Q: What does PBEsol give for rhombohedral Ta-Ru-Al compound Ta₃Ru₄Al (112̄0) in R3̄m, no. 166 (4.4 Å film)?
A: The density of states within about 0.2 eV of the Fermi level is 0.682 states/eV per atom.

Task: estimate the PBEsol result for orthorhombic ScSbTe₃ in Pnma, no. 62 (remark: doubtful).
Answer: mean electronic relative permittivity 17.79 and long-wavelength refractive index (mean over directions) 4.218

Task: estimate the PBEsol result for Mn2NiAl3 in P4/mmm.
Answer: lowest optical phonon at the zone centre (negative if imaginary) 147.2 cm⁻¹

Q: What does SevenNet-0 (machine-learned potential) give for monoclinic calcium magnesium niobium oxide (Ca₄MgNbO₆) in C2/m, no. 12?
A: The formation energy is -2.53 eV per atom.